According to r²SCAN with spin–orbit coupling, Ba3Zn2As4 in C2/m (remark: The undoped crystal's own electrons and holes change the coefficient by 10 μV/K or more up to 10²⁰ per cm³ at 300 K, up to 10²⁰ at 600 K and up to 10²⁰ at 900 K, and the second set's often at heavier doping and lower temperature too. Those values, of which some even have their sign reversed, hang on the overlap, and on giving electrons and holes the same relaxation time. r2SCAN can close a real gap. HSE06 gives these bands no gap) has an undoped Seebeck coefficient along the third-best conducting direction at 300 K of 17 μV/K, an undoped Seebeck coefficient along the third-best conducting direction at 600 K of 39 μV/K and an undoped Seebeck coefficient along the third-best conducting direction at 900 K of 80 μV/K.

At the r²SCAN with spin–orbit coupling level, LiDyGe in No. 189 (remark: The undoped crystal's own electrons and holes change the coefficient by 10 μV/K or more up to 10²⁰ per cm³ at 300 K, up to 10²⁰ at 600 K and up to 10²¹ at 900 K, and the second set's often at heavier doping and lower temperature too. Those values, of which some even have their sign reversed, hang on the overlap, and on giving electrons and holes the same relaxation time. r2SCAN can close a real gap. In the DFT code and without spin-orbit coupling, HSE06 gives these bands no gap) shows a Seebeck coefficient α at 300 K without doping of -41 μV/K, a Seebeck coefficient α at 600 K without doping of -35 μV/K and a Seebeck coefficient α at 900 K without doping of -27 μV/K.

According to HSE06 with spin–orbit coupling, Ba3Mg2Cu2P4 in No. 164 has a Seebeck coefficient α at 600 K without doping of 207 μV/K and a Seebeck coefficient α at 900 K without doping of 134 μV/K.

At the HSE06 with spin–orbit coupling level, half-Heusler NbIrSn shows a Seebeck coefficient α at 900 K without doping of -308 μV/K.

At the HSE06 with spin–orbit coupling level, Sr3Al2Ge4 in No. 12 shows an intrinsic S(300 K) along the σ_max axis of 1 μV/K, an intrinsic S(600 K) along the σ_max axis of -48 μV/K, an intrinsic S(900 K) along the σ_max axis of -79 μV/K, a 300 K undoped thermopower along the axis of second-highest σ of 30 μV/K, a 600 K undoped thermopower along the axis of second-highest σ of 69 μV/K and a 900 K undoped thermopower along the axis of second-highest σ of 87 μV/K.

According to r²SCAN with spin–orbit coupling, inverse perovskite Ba3SiO (remark: The undoped crystal's own electrons and holes change the coefficient by 10 μV/K or more up to 10¹⁹ per cm³ at 600 K and up to 10²⁰ at 900 K, and the second set's often at heavier doping and lower temperature too. Those values, of which some even have their sign reversed, hang on the gap, and on giving electrons and holes the same relaxation time. r2SCAN usually makes a gap too narrow. HSE06 gives these bands a gap of 0.60 eV) has a Sa (undoped, 300 K) of -170 μV/K, a Sa (undoped, 600 K) of -67 μV/K, a Sa (undoped, 900 K) of -58 μV/K, a Seebeck tensor component Sbb at 300 K without doping of -394 μV/K, a Seebeck tensor component Sbb at 600 K without doping of -152 μV/K and a Seebeck tensor component Sbb at 900 K without doping of -80 μV/K.

At the r²SCAN with spin–orbit coupling level, Mg5ZnN4 in Pmmn shows a Sa (undoped, 900 K) of -183 μV/K, a Seebeck tensor component Sbb at 900 K without doping of -781 μV/K and an undoped thermopower at 900 K with ∇T along c of -796 μV/K.

At the HSE06 with spin–orbit coupling level, ordered ZnGe0.5Si0.5P2 in No. 82 shows a Seebeck coefficient α at 900 K without doping of 145 μV/K.